formula; space group; system; theory; remark; result; measured
fcc Co; -; -; GGA-PBE; -; magnetic moment per atom 1.65 μ_B/atom; saturation moment per atom 1.7 μB (close-packed cubic)
KBiZr2O6; Pmm2; +2.4% uniaxial strain along [010]; GGA-PBE; -; "a-axis length 4.122 Å; b lattice parameter 8.617 Å; lattice constant c 4.213 Å; density ρ 5.844 g/cm^3; average nearest-neighbor distance ⟨d_NN⟩ 2.168 Å; shortest bond length from Zr to its first coordination sphere 1.990 Å"; -
orthorhombic GeSe2Sn; Pmc21, orthorhombic; -1.5% biaxial strain in the (001) plane; rev-vdW-DF2; -; "a-axis length 3.970 Å; b lattice parameter 4.381 Å; lattice constant c 11.37 Å; density ρ 5.867 g/cm^3; average nearest-neighbor distance ⟨d_NN⟩ 2.631 Å; shortest bond length from Se to its first coordination sphere 2.553 Å"; -
trigonal Al2GaP2Sb; P3m1, trigonal; -; GGA-PBE; doubtful: the gap is so narrow that the bands may be crossed or inverted; calculated lowest direct bandgap 0.031 eV; -
SbGa3N4; Pm; -; GFN1-xTB (tight binding); -; bulk modulus K 107 GPa; -
tetragonal Ge3Sn; P-4m2, tetragonal; -; r²SCAN; -; Debye characteristic temperature from elastic data 310.1 K; -
tetragonal AsB2Sb; P-4m2, tetragonal; +2% biaxial strain in the (001) plane; HSE06; -; calculated lowest direct bandgap 1.335 eV; -
trigonal PtRhRu2; P3m1, trigonal; -2.4% uniaxial strain along [1-100]; GGA-PBEsol; -; mean ε_trans 0.693 %; -